DFT results

D03 Fe3Co (space group Fm-3m), (210) surface
functional: DFT (r2SCAN)
WF: 4.22 eV

monoclinic Sc4ZrAu5 (space group C2/m), (530) facet
functional: DFT (r2SCAN)
WF: 3.53 eV

hexagonal Rb2KAg9Au6 (space group P6/mmm), (11-20) facet
functional: DFT (r2SCAN)
WF: 3.40 eV

Zr6ON2 (space group Pnnm), (120) surface
functional: DFT (r2SCAN)
WF: 3.75 eV

tetragonal MgPt2O4 (space group P42/mmc), (100) facet
functional: DFT (r2SCAN)
WF: 6.33 eV

cubic TiPdPb (space group F-43m), (210) facet
functional: DFT (r2SCAN)
WF: 4.26 eV

orthorhombic Rb3Cu5Se5 (space group C2221), (100) facet
functional: DFT-PBEsol
WF: 3.66 eV

orthorhombic Mo2Pt (space group Cmcm), (111) facet
functional: DFT (r2SCAN)
WF: 4.03 eV

FeCoB (space group Fmmm), (031) surface
functional: DFT (r2SCAN)
WF: 4.73 eV

orthorhombic Li4La3Pt4 (space group Immm), (011) facet
functional: DFT (r2SCAN)
WF: 2.68 eV

tetragonal PtBe2 (space group I4/mmm), (001) facet
functional: DFT (r2SCAN)
WF: 3.49 eV

CaFe2Co2 (space group I4/mmm), (103) surface
functional: DFT (r2SCAN)
WF: 3.72 eV

D8m Mo5Si3, (112) facet
functional: DFT (r2SCAN)
WF: 4.20 eV

Ru4AlSi3 (space group P4/mmm), (104) surface
functional: DFT (r2SCAN)
WF: 4.85 eV

SrSc3Te6 (space group C2/m), (131) surface
functional: DFT-PBEsol
WF: 5.24 eV

orthorhombic MnCo3 (space group Cmmm), (150) facet
functional: DFT (r2SCAN)
WF: 4.10 eV